DFT results

When the Cl_O–Si_Al complex in corundum (Al2O3) (charge 0, atom: Al with 5 O at 1.80 to 2.08 Å and 1 Cl at 2.12 Å, 2.1 Å from the defect) is calculated with r2SCAN ΔSCF (remark: such values missed their lab check, which had only other elements), the EB(Al 2p) − EB(Al 2p, perfect crystal) is 0.15 eV, the initial-state component of the aluminum 2p XPS chemical shift, referenced to the defect-free host is 0.30 eV and the ΔEB(Al 2p) due to final-state effects (vs. the pristine host) is -0.15 eV.

We ran ωB97M-V/SMD//B3LYP-D4 with no outer waters on the water-solvated [Ti(C6H4O2)2(H2O)2] complex (distorted octahedral, singlet, ligand bound by 4 phenolic O; ligand, in any protonation state: catecholate) and found that its lowest Wiberg bond order from Ti to the ligand's phenolic O is 0.69, its highest Wiberg bond order from Ti to the ligand's phenolic O is 0.83, its Ti–Ow Wiberg bond index (min) is 0.31 and its max. WBI(Ti–OH2) is 0.33.

When the Ti_i defect in Si (minimum-energy configuration at every charge state) is calculated with DFT (r2SCAN), the lowest principal elastic dipole moment at charge 0 (positive sign: defect expands the lattice) is 3.1 eV, the second-largest principal component of the elastic dipole tensor for charge state 0 (positive if the defect expands the lattice) is 3.4 eV and the elastic dipole tensor, max. principal value (q = 0, > 0 for expansion) is 3.4 eV.

We ran ωB97X-D3(BJ) on the transition structure for formation of TaHF4 and SiF(CH3)3 via gas-phase ligand exchange of TaF5 with SiH(CH3)3 (on the singlet potential energy surface) and found that its forming Si–F bond length is 1.97 angstrom and its Mayer bond order between the bond-forming Si and F atoms is 0.43.

When CH4/m-ZrO2(-111) (clean surface) (not dissociated, surface concentration 0.75E14 cm-2) is calculated with RPA@PBEsol//r2SCAN+rVV10 (remark: not checked against measurements), the adsorption energy, negative when adsorption is favourable is -0.20 eV.

We ran DFT (PBEsol) on B on Si's site in β-Si3N4 (P63/m) (charge -1) and found that its on-site IFC of B (softest axis) is 19.2 eV/Å², its B self-force constant in the principal direction of intermediate stiffness is 20.5 eV/Å² and its on-site spring constant k_max of boron in the direction of greatest stiffness is 21.5 eV/Å².

We ran DFT (r2SCAN) on fcc iridium (110) surface with one adsorbed hydrogen atom per cell (surface unit cell of area 125 Å²) (remark: not checked against measurements) and found that its share of surface-reflected electrons that conserve k∥ is 0.90 and its electron band-switching probability on reflection is 0.27.

We ran transition-state theory on RPBE with r2SCAN+rVV10's prefactor on a single Ru atom adsorbed on a pseudomorphic Ta bilayer on W(110) (remark: not checked against measurements; the added element's arrangement is assumed) and found that its site-to-site jump frequency per path along the easiest direction at 25 °C is 76 s⁻¹, its site-to-site jump frequency per path along the easiest direction at 100 °C is 9200 s⁻¹, its site-to-site jump frequency per path along the easiest direction at 250 °C is 2.2e+06 s⁻¹ and its site-to-site jump frequency per path along the easiest direction at 400 °C is 4.5e+07 s⁻¹.